1. monoclinic Mo2S3Se3Ta (space group No. 8), two-dimensional (2D) nanosheet, 1 ML: r2SCAN-L (remark: doubtful: it includes the strain energy of another functional's geometry) formation enthalpy -0.9 eV atom⁻¹
2. hexagonal AsHf2P (11-20) (space group No. 194), 3.7-Å-thick slab: r2SCAN meta-GGA workfunction 4.6 eV
3. Zn4Ga6AlIn5 (space group C2/m): HSE06 hybrid DFT theoretical bandgap 0.0 eV
4. rhombohedral CuNi2Sn4 (10-11) (space group No. 166), 10.7-Å-thick slab: DFT-LDA (remark: doubtful: it includes the strain energy of another functional's geometry) γ_surf 1.0 J m-2
5. hexagonal Mo3Ru5 (11-20) (space group No. 187), 6.8-Å-thick slab: PET-MAD-S 1.6 (machine-learned potential) γ_surf 3.0 J m-2
6. InAl2C (space group P63/mmc), Pb substituting for In, 1 in 8: DFT (PBEsol) substitutional energy 0.3 eV
7. tetragonal AgPt2Sc (space group No. 139), Ta replacing Sc (Ta(Sc)), substitution level 1/8: r2SCAN meta-GGA substitutional energy 1.4 eV
8. monoclinic Pb6S2Se3Te (space group No. 6), Ag replacing Pb (Ag(Pb)) (site 5 of 6), substitution level 1/12: BLYP (remark: doubtful: it includes the strain energy of another functional's geometry) substitutional energy 1.7 eV